DFT results

[GGA-PBEsol] ordered Ge0.5Si0.5C [P3m1], same cell size and shape as SnSiC2: mean nearest-neighbour (NN) spacing = 2.012 Å, mean distance between the germanium site and the 4 closest atoms = 2.067 Å